{"formula": "ZnSnGeO5", "sg": "C2/c", "xc": "DFT-HSE06", "magnetic moment [μ_B/atom]": 0.00}
{"formula": "AlSb (aluminium antimonide)", "xc": "DFT-r2SCAN", "magnetic moment [μ_B/atom]": 0.00}
{"formula": "Pb₂AlSbO₆", "sg": "R3m, rhombohedral", "xc": "DFT-HSE06", "magnetic moment [μ_B/atom]": 0.00}
{"formula": "LiSbS₂", "sg": "C2/c, monoclinic", "xc": "vdW-DF-cx", "magnetic moment [μ_B/atom]": 0.00}
{"formula": "gallium selenide (GaSe₂)", "sg": "P2₁, monoclinic", "xc": "r2SCAN+D4", "magnetic moment [μ_B/atom]": 0.00}
{"formula": "NaMgF3", "sg": "R3c", "xc": "DFT-r2SCAN", "magnetic moment [μ_B/atom]": 0.00}
{"formula": "lithium aluminum vanadium nitride (LiAl₂VN₄)", "sg": "Pmn2₁, orthorhombic", "xc": "DFT-r2SCAN", "magnetic moment [μ_B/atom]": 0.00}
{"formula": "Li₃BeTeCl₃", "sg": "R3m, rhombohedral", "xc": "r2SCAN+rVV10", "magnetic moment [μ_B/atom]": 0.00}
{"formula": "nickel iron oxide (Ni₃FeO₄)", "sg": "Fmmm, orthorhombic", "xc": "r2SCAN+U", "magnetic moment [μ_B/atom]": 0.00}
{"formula": "Mg₃TeO₆ (magnesium orthotellurate)", "sg": "R3, rhombohedral", "xc": "DFT-r2SCAN", "magnetic moment [μ_B/atom]": 0.00}
{"formula": "strontium rhodium iridium boride (Sr₂Rh₃Ir₂B₄)", "sg": "Fmmm, orthorhombic", "xc": "DFT-PBEsol", "magnetic moment [μ_B/atom]": 0.00}
{"formula": "thorium nickel silicide (ThNiSi)", "sg": "P6₃/mmc, hexagonal", "xc": "DFT-r2SCAN", "magnetic moment [μ_B/atom]": 0.00}
{"formula": "yttrium iridium iodide (Y₄IrI₅)", "sg": "C2/m, monoclinic", "xc": "DFT-PBEsol", "magnetic moment [μ_B/atom]": 0.00}
{"formula": "Li₂Al₂SiS₆", "sg": "Fdd2, orthorhombic", "xc": "DFT-r2SCAN", "magnetic moment [μ_B/atom]": 0.00}
{"formula": "V₂O₅ (divanadium pentoxide)", "sg": "P4/n, tetragonal", "xc": "r2SCAN+rVV10", "magnetic moment [μ_B/atom]": 0.00}
{"formula": "brannerite-type magnesium metavanadate", "xc": "r2SCAN+rVV10", "magnetic moment [μ_B/atom]": 0.00}
{"formula": "indium zirconium chloride (In₂ZrCl₆)", "sg": "Fm3̄m, cubic", "xc": "rev-vdW-DF2", "magnetic moment [μ_B/atom]": 0.00}
{"formula": "elpasolite Cs₂KAlF₆", "sg": "Fm3̄m, cubic", "xc": "DFT-r2SCAN", "magnetic moment [μ_B/atom]": 0.00}
{"formula": "molybdenum phosphide (Mo₂P₃)", "sg": "Cmc2₁, orthorhombic", "xc": "DFT-r2SCAN", "magnetic moment [μ_B/atom]": 0.00}
{"formula": "LuAl2GeSi", "sg": "P3m1", "xc": "DFT-r2SCAN", "magnetic moment [μ_B/atom]": 0.00}
{"formula": "cesium lead mercury iodide (Cs₂PbHgI₆)", "sg": "I4/m, tetragonal", "xc": "r2SCAN+rVV10", "magnetic moment [μ_B/atom]": 0.00}
{"formula": "RuSe₂ (ruthenium diselenide)", "sg": "Pnnm, orthorhombic", "xc": "r2SCAN+rVV10", "magnetic moment [μ_B/atom]": 0.00}
{"formula": "CaSiN₂ (calcium silicon nitride)", "sg": "Cc, monoclinic", "xc": "r2SCAN+rVV10", "magnetic moment [μ_B/atom]": 0.00}
{"formula": "YGaGeO₅", "sg": "Pbam, orthorhombic", "xc": "DFT-r2SCAN", "magnetic moment [μ_B/atom]": 0.00}
{"formula": "Lu4Nb2O11", "sg": "P2", "xc": "DFT-r2SCAN", "magnetic moment [μ_B/atom]": 0.00}
{"formula": "Ba₂CuAsF₂", "sg": "R3m, rhombohedral", "xc": "DFT-r2SCAN", "magnetic moment [μ_B/atom]": 0.00}
{"formula": "bismuth tin telluride (Bi₄SnTe₄)", "sg": "P3̄m1, trigonal", "xc": "optB86b-vdW", "magnetic moment [μ_B/atom]": 0.00}
{"formula": "KZnH3", "sg": "R3m", "xc": "DFT-r2SCAN", "magnetic moment [μ_B/atom]": 0.00}
{"formula": "Li₃RhB₂C₂", "sg": "R3̄m, rhombohedral", "xc": "DFT-r2SCAN", "remark": "the magnetic order is undecided", "magnetic moment [μ_B/atom]": 0.04}
{"formula": "Cs₃GeI₃Br₂", "sg": "Cmcm, orthorhombic", "xc": "r2SCAN+rVV10", "magnetic moment [μ_B/atom]": 0.00}
{"formula": "yttrium cadmium telluride (YCdTe)", "sg": "P4/nmm, tetragonal", "xc": "DFT-r2SCAN", "magnetic moment [μ_B/atom]": 0.00}
{"formula": "Y2RhIn", "sg": "Fm-3m", "xc": "DFT-r2SCAN", "magnetic moment [μ_B/atom]": 0.00}